Task: estimate the r2SCAN+rVV10 result for tetradymite (Bi₂Te₂S) (R3̄m) (shear strain of +1.2% between the [112̄0] and [0001] directions).
Answer: average nearest-neighbor distance 3.013 Å, minimum first-shell coordination distance d_min of Te 3.030 Å and maximum distance from Te to its first-shell neighbors 3.033 Å

Task: estimate the r2SCAN result for monoclinic Ba₂AgCuS₄ (C2/m) (keeping the Sr₂AgCuS₄ lattice).
Answer: average nearest-neighbor distance 2.432 Å and mean distance between the barium site and the 6 closest atoms 2.985 Å

Task: estimate the PBEsol result for Li2BaSnTe2Se2 (Fmm2) (on the lattice of Li2SrSnTe2Se2).
Answer: average nearest-neighbor distance 2.708 Å and mean distance between the barium site and the 8 closest atoms 3.375 Å

Task: estimate the r2SCAN result for orthorhombic Sn₃S₂Se (Cmcm) (keeping the Pb₃S₂Se lattice).
Answer: average nearest-neighbor distance 2.651 Å and mean distance between the tin site and the 6 closest atoms 3.032 Å

Task: estimate the r2SCAN result for RbCsAg3AuAs2 (Cm) (on the lattice of RbCsAg3AuP2).
Answer: average nearest-neighbor distance 2.707 Å and mean distance between the arsenic site and the 4 closest atoms 2.375 Å

Task: estimate the r2SCAN result for NbCrN (P4/nmm) (+2% uniaxial strain along [001], other dimensions held).
Answer: average nearest-neighbor distance 2.095 Å, minimum first-shell coordination distance d_min of Cr 2.067 Å and maximum distance from Cr to its first-shell neighbors 2.067 Å

Task: estimate the r2SCAN result for WTi5 (R32) (on the lattice of WAl5).
Answer: average nearest-neighbor distance 2.657 Å and mean distance between the titanium site and the 12 closest atoms 2.807 Å

Task: estimate the r2SCAN result for Cu2TiSTe2 (C2/m) (on the lattice of Cu2ZrSTe2).
Answer: average nearest-neighbor distance 2.465 Å and mean distance between the titanium site and the 9 closest atoms 2.848 Å